1. AgNiO(AsO<sub>4</sub>) (P-1): r2SCAN+U ratio of bulk modulus to shear modulus 1.75, longitudinal sound velocity 4.90 km/s, shear wave velocity 2.79 km/s, average elastic wave velocity v<sub>m</sub> 3.10 km/s, Debye temperature (Θ<sub>D</sub>) 403 K, minimum lattice thermal conductivity κ<sub>min</sub> 1.1 W m-1 K-1
2. Sr<sub>6</sub>RhPd (C2/m): r2SCAN+rVV10 (remark: metallic, and in good metals electrons carry most of the heat) ratio of bulk modulus to shear modulus 1.62, longitudinal sound velocity 2.99 km/s, shear wave velocity 1.74 km/s, average elastic wave velocity v<sub>m</sub> 1.93 km/s, Debye temperature (Θ<sub>D</sub>) 166 K, minimum lattice thermal conductivity κ<sub>min</sub> 0.30 W m-1 K-1
3. Ni<sub>4</sub>IrZn<sub>5</sub> (P4/mmm): r2SCAN (remark: metallic, and in good metals electrons carry most of the heat) ratio of bulk modulus to shear modulus 3.21, longitudinal sound velocity 4.94 km/s, shear wave velocity 2.32 km/s, average elastic wave velocity v<sub>m</sub> 2.61 km/s, Debye temperature (Θ<sub>D</sub>) 340 K, minimum lattice thermal conductivity κ<sub>min</sub> 1.0 W m-1 K-1
4. Tl<sub>2</sub>BaTe<sub>2</sub> (R-3m): r2SCAN+rVV10 ratio of bulk modulus to shear modulus 1.83, longitudinal sound velocity 2.51 km/s, shear wave velocity 1.41 km/s, average elastic wave velocity v<sub>m</sub> 1.57 km/s, Debye temperature (Θ<sub>D</sub>) 139 K, minimum lattice thermal conductivity κ<sub>min</sub> 0.26 W m-1 K-1